With DFT-r2SCAN, we obtain for a MgIn/SiGe(110) Schottky contact an interface energy of 0.52 J/m².

With r2SCAN+rVV10 with HSE06 band edges, we obtain for the rhombohedral PdCoO<sub>2</sub>(0001)/orthorhombic Sn<sub>2</sub>S<sub>3</sub>(001) interface (remark: this method failed a lab check: a barrier's change between two metals on one substrate) an electron barrier of 0.53 eV and a hole barrier of 0.69 eV.

Calculations on bcc Nb(100) with a tetragonal TiGa<sub>3</sub>(112) overlayer with r2SCAN+rVV10 yield a work of separation of 3.45 J/m², a shortest distance across of 2.63 Å and a contact potential of 0.49 eV.

With r2SCAN+rVV10, we obtain for trigonal BaZnO<sub>2</sub>(10-10) with a hexagonal TaB<sub>2</sub>(10-11) overlayer a shortest distance across of 1.43 Å and an interface dipole of 0.64 eV.

Calculations on Sn(100) on Ta2O5(100) (B-type pentoxide structure) with r2SCAN+rVV10 with HSE06 band edges yield an electron barrier of 0.54 eV.

Calculations on SnS/MoS<sub>2</sub> bilayer with HSE06 with r2SCAN's spin-orbit shift yield a calculated lower sheet's gap of 2.074 eV and a calculated upper sheet's gap of 2.126 eV.

With r2SCAN+rVV10, we obtain for cubic YZn(110) with a tetragonal TiH<sub>2</sub>(112) overlayer a work of separation of 2.11 J/m², a shortest distance across of 2.15 Å and a contact potential of -0.56 eV.

Calculations on a MoB/InAlP<sub>2</sub>(001) Schottky contact with DFT-r2SCAN yield an interface energy of 1.66 J/m².

Calculations on ZrIr3 on 3C-SiC(001) with DFT-r2SCAN yield an interface energy of 1.75 J/m².

Calculations on the rock-salt LuN(100)/cubic MnSe(100) heterojunction with r2SCAN+rVV10 with HSE06 band edges yield a valence offset (film less substrate) of -0.22 eV and a conduction offset (film less substrate) of -1.35 eV.

With r2SCAN+rVV10, we obtain for orthorhombic SrBi<sub>2</sub>Ta<sub>2</sub>O<sub>9</sub>(100) with a hexagonal Zr<sub>3</sub>Al<sub>3</sub>C<sub>5</sub>(0001) overlayer (remark: this method failed a lab check: work of separation) a work of separation of 3.18 J/m².

With r2SCAN+rVV10, we obtain for bcc Ta(100) with a tetragonal TeO<sub>2</sub>(101) overlayer (remark: this method missed its lab check) an electronic permittivity of the film along the normal of 5.27.